Calculated properties

WC run on BiInSe3 (R3m) (remark: doubtful: it includes the strain energy of another functional's geometry) finished: formation energy = -0.4 eV per atom
HSE06 hybrid DFT run on ScGa2Al2 (I4/mmm) (remark: doubtful: it includes the strain energy of another functional's geometry) finished: formation energy = -0.3 eV per atom
r2SCAN meta-GGA run on InBN2 (P-3m1) (remark: doubtful: it relaxed to a cell whose proportions differ from the given one's by over 8%) finished: formation energy = 0.4 eV per atom
SevenNet-0 (machine-learned potential) run on Y2Pt4ZnIn3 (P-4m2) finished: formation energy = -0.7 eV per atom
DFT-LDA run on caesium oxide (Pnnm) (remark: doubtful: it includes the strain energy of another functional's geometry) finished: formation energy = -1.2 eV per atom; vs measured: Cs2O (hexagonal, R-3m): formation enthalpy = -346 kJ/mol (298 K)
r2SCAN+D3(BJ) run on C10H16N2O3S4 (C2/c) finished: formation energy = -0.2 eV per atom
DFT (PBEsol) run on CoPdTi2 (Pm) finished: formation energy = -0.4 eV per atom
DFT-LDA run on ordered Hf0.5Zr0.5S3 (Pm) (remark: doubtful: it includes the strain energy of another functional's geometry) finished: formation energy = -1.4 eV per atom
MACE-MPA-0 (machine-learned potential) run on SrFeAl2 (Cmcm) (remark: not the ground state) finished: formation energy = -0.1 eV per atom
r2SCAN meta-GGA run on BaAu3Cu2 (P6/mmm) finished: formation energy = -0.4 eV per atom
r2SCAN meta-GGA run on PdInSn (R3m) finished: formation energy = -0.2 eV per atom
vdW-DF-C09 run on Nb2ReS6 (Cm) finished: formation energy = -1.3 eV per atom
revTPSS run on Pd5AgP (P4/mmm) (remark: doubtful: it includes the strain energy of another functional's geometry) finished: formation energy = -0.3 eV per atom
vdW-DF2 run on Ca2CoCuN2 (Pmmm) (remark: doubtful: it includes the strain energy of another functional's geometry) finished: formation energy = -0.7 eV per atom
DFT (PBEsol) run on La3Pd2 (I4/mmm) finished: formation energy = -0.5 eV per atom
r2SCAN meta-GGA run on NiCu (Pm-3m) finished: formation energy = 0.1 eV per atom